Computed values

Task: estimate the r2SCAN result for the (010) surface of ZrTiNbN3 [Imm2] (6.6 Å film).
Answer: density of states within about 0.2 eV of the Fermi level 0.364 states/eV per atom

Q: What does r2SCAN give for a sheet of HfZrSe2Te2 [P2/m] (2 layers)?
A: The density of states within about 0.2 eV of the Fermi level is 0.093 states/eV per atom.

Q: What does PBEsol give for tetragonal Co3Pd2(110) [#139] (3.7-Å-thick slab)?
A: The density of states within about 0.2 eV of the Fermi level is 1.283 states/eV per atom, the spin polarisation near the Fermi level is -78.27 % and the largest spin moment on one atom is 1.986 μB.

Q: What does PBE give for a (101)-oriented slab of Al2Cu (around 10 Å in thickness)?
A: The density of states within about 0.2 eV of the Fermi level is 0.406 states/eV per atom.

Task: estimate the PW91 result for MnP-type palladium monosilicide(100) [#62] (5.6-Å-thick slab).
Answer: density of states within about 0.2 eV of the Fermi level 0.493 states/eV per atom

Q: What does LDA give for arsenolamprite (arsenic)?
A: The density of states within about 0.2 eV of the Fermi level is 0.081 states/eV per atom.

Q: What does vdW-DF-C09 give for hexagonal GaTi2(10-10) [#194] (11.6-Å-thick slab)?
A: The density of states within about 0.2 eV of the Fermi level is 1.446 states/eV per atom.

Task: estimate the LDA result for a (111) film of NbZn3 (about 9 Å thick, with Ir for the outermost Zn).
Answer: density of states within about 0.2 eV of the Fermi level 0.703 states/eV per atom

Q: What does r2SCAN+SOC give for a (10-10)-oriented slab of tantalum mononitride (around 7 angstroms thick, outermost tantalum swapped out for niobium)?
A: The density of states within about 0.2 eV of the Fermi level is 0.406 states/eV per atom.

Q: What does AM05 give for monoclinic AuBiTe4 [#10]?
A: The density of states within about 0.2 eV of the Fermi level is 0.384 states/eV per atom.

Q: What does PBE give for trigonal CNZr2(10-10) [#164] (8.4-Å-thick slab)?
A: The density of states within about 0.2 eV of the Fermi level is 0.631 states/eV per atom.

Q: What does PBEsol give for orthorhombic NbO4W(010) [#65] (3.5-Å-thick slab)?
A: The density of states within about 0.2 eV of the Fermi level is 0.635 states/eV per atom.